Q: What does r2SCAN ΔSCF on r2SCAN+rVV10 geometries give for a surface Si atom (bonded to 3 Si, and to Hf of the adsorbate; 0.1 Å below the adsorbate-free surface's top heavy atom; one of 2 alike) beside intact adsorbed HfCl4 on unpassivated silicon (100) in the p(2×2) tilted-dimer structure (areal coverage of 0.85 per square nanometer) (remark: its lab check passed, but had no case like this; at best metastable, as a reacted form is lower)?
A: The Si 2p3/2 BE (vs. E_vac of the adsorbate-free surface, one-point calibration to experiment) is 103.82 eV, the Si 2p3/2 binding energy shift relative to the substrate peak is -0.42 eV, the initial-state component of the Si 2p3/2 binding energy shift with respect to the substrate line is -0.39 eV and the screening component of the substrate-referenced silicon 2p3/2 binding-energy shift is -0.03 eV.

Q: What does r2SCAN ΔSCF on r2SCAN+rVV10 geometries give for a surface Si atom (bonded to H, Si and Ge, and to Cl of the adsorbate; level with the adsorbate-free surface's top heavy atom) beside reacted Cl2 (split into Cl (on Ge) and Cl (on Si)) on Si0.5Ge0.5(100)-(2×1), with one H on each dimer atom (coverage 0.82 per nm²) (remark: one random arrangement of the alloy; other products may be lower)?
A: The Si 2p3/2 BE (vs. E_vac of the adsorbate-free surface, one-point calibration to experiment) is 104.91 eV, the Si 2p3/2 binding energy shift relative to the substrate peak is 0.95 eV, the initial-state component of the Si 2p3/2 binding energy shift with respect to the substrate line is 0.44 eV and the screening component of the substrate-referenced silicon 2p3/2 binding-energy shift is 0.51 eV.

Q: What does PBEsol ΔSCF on r2SCAN+rVV10 geometries give for a surface Si atom (bonded to 4 O, and to O of the adsorbate; 1.5 Å below the adsorbate-free surface's top heavy atom) beside intact adsorbed CF3COOH on dehydrated amorphous SiO2 with strained, exposed Si sites and 1.4 free OH/nm² (areal coverage of 0.69 per square nanometer) (remark: its lab check passed, but had no case like this; one small patch, and a learned potential made the glass; the surface is metastable, as it has a lower form; at best metastable, as a reacted form is lower)?
A: The Si 2p3/2 BE (vs. E_vac of the adsorbate-free surface, one-point calibration to experiment) is 109.20 eV and the Si 2p3/2 binding energy shift relative to the substrate peak is 0.63 eV.

Task: estimate the HSE06 ΔSCF on r2SCAN+rVV10 geometries result for a surface Si atom (bonded to 3 N, and to O of the adsorbate; 2.4 Å below the adsorbate-free surface's top heavy atom) beside reacted W(CO)6 (inserted into a surface Si-N bond) on amorphous Si3N4 with 4.3 NH2 and 4.3 NH per nm² (coverage 0.86 per nm²) (remark: its lab check passed, but had no case like this; one small patch, and a learned potential made the glass; the surface is metastable, as it has a lower form; other products may be lower).
Answer: Si 2p3/2 BE (vs. E_vac of the adsorbate-free surface, one-point calibration to experiment) 105.42 eV and Si 2p3/2 binding energy shift relative to the substrate peak 0.15 eV